Calculated properties

According to MACE-MPA-0 (machine-learned potential), hexagonal PbGeTeO$_6$ (space group P-6c2) has a Voigt–Reuss–Hill shear modulus of 39.62 GPa, a polycrystalline Young's modulus (Hill) of 104.1 GPa, a C11 of 196.5 GPa, a C12 of 95.94 GPa, a C13 of 43.21 GPa and a C33 of 123.7 GPa.